DFT results

Calculations on cubic Cu4Zn3Ga (Im-3m) with r²SCAN yield a formation enthalpy of -0.10 eV/atom.